First-principles data

compound	space group	case	functional	remark	result
low-density a-InGaZnO4 model with ρ = 4.75 g·cm⁻³	-	In atom (bonded to 5 O; 3.51 Å from the defect) at interstitial H (charge -1; as a hydroxyl; nearest metals In at 2.6 Å, Zn at 2.7 Å, In at 2.7 Å, Ga at 3.0 Å and Ga at 3.1 Å)	HSE06 on r²SCAN geometries	such values missed their lab check, which had only other elements; a learned potential made the glass; metals trap two of the electrons, and in HSE06 such forms are almost never as stable as charge +1	¹¹⁵In quadrupolar coupling constant C_Q 99 MHz
L21 Au2InLu	-	structure optimized with r2SCAN	LAK + Boltzmann transport with a constant relaxation time	the same calculation in r2SCAN missed its lab check on Hall coefficients for a constant mean free path; the mean Hall coefficient's sign depends on the scattering that is assumed	low-field Hall coefficient R_0 at T = 295 K -0.211 ×10⁻¹⁰ m³/C
Pt	Fm-3m	free-standing 1.8 nm thick (110) film, 13 atomic layers, 300 K, current along [1-10], by projection on atomic spheres	DFT-PBEsol	-	fraction of the ballistic conductance carried by layer 1 from the top 8.7 %; fraction of the ballistic conductance carried by layer 2 from the top 8.1 %; fraction of the ballistic conductance carried by layer 3 from the top 7.0 %; fraction of the ballistic conductance carried by layer 4 from the top 7.4 %; fraction of the ballistic conductance carried by layer 5 from the top 7.0 %; fraction of the ballistic conductance carried by layer 6 from the top 7.8 %
elementary step *TaH → *Ta + *H on the Si-terminated (10-12) surface of TaSi2	-	-	RPBE//rev-vdW-DF2	this method puts whole depositions too far uphill; the surface itself rearranges	reaction energy with each species adsorbed separately 0.12 eV
amorphous SiO2 with 4.1 OH/nm²	-	reaction O-H* + Ru(acac)2(CO)2 → O-Ru(acac)(CO)2* + Hacac (Ru(acac)2(CO)2 = bis(acetylacetonato)dicarbonylruthenium) at a full inhibitor layer of (dimethylamino)trimethylsilane (bound by SiMe3(NMe2) + H* → SiC3H9* + C2H7N; 2.8 per nm²), less one molecule per cell,, lateral cell area 1.45 nm², under 10 Pa of gas	transition-state theory on optB88-vdW//r²SCAN+rVV10	not checked against measurements; crowded by its periodic images; from a constrained structure, not a true saddle; one patch of a glass that a learned potential made; the slab has a lower form; the top may be a constrained point on the way into the layer; with estimated vibrations	log10 of the site-normalised net rate (s⁻¹) at 150 °C, parallel reactions not considered -10.3; log10 of the site-normalised net rate (s⁻¹) at 250 °C, parallel reactions not considered -9.1; log10 of the site-normalised net rate (s⁻¹) at 350 °C, parallel reactions not considered -8.2
As in place of one Al atom 2.2 Å below the Al/Ir-terminated IrAl(110) surface	-	-	BEEF-vdW on rescaled rev-vdW-DF2 geometries	the same calculation in rev-vdW-DF2 missed its lab check on pure metals	substitution energy of As for Al (As referenced to gas-phase AsH3 minus 3/2 H2, Al to solid Al) 2.01 eV; segregation energy E_seg with respect to the same type of site at a depth of 4.4 Å (negative if this site is favoured) -0.73 eV
bare Si(001) slab with the (2×1) reconstruction	-	band of the umbrella of SiH3 bonded to Ge (one mode per cell) at the reacting site after the step SiH4(g) → SiH3* + H* (at neighbouring atoms of two dimers in one row (bare Si and bare Ge)), slab model with a cell area of 2.4 nm²	r²SCAN+rVV10	the product may have lower forms	band position (harmonic approximation) 850 cm-1; harmonic frequency of the deuterated isotopologue (D replacing H) 630 cm-1
MoF_ads → Mo_ads + F_ads on the (321) surface of molybdenum	-	-	harmonic transition-state theory on rev-vdW-DF2	this method missed its lab check on barriers	log10 k_fwd (s⁻¹) at 200 °C 8.7; log10 k_fwd (s⁻¹) at 300 °C 9.3; log10 k_fwd (s⁻¹) at 400 °C 9.8; log10 of the backward rate constant in site⁻¹ s⁻¹ at 300 °C and unit coverages 7.9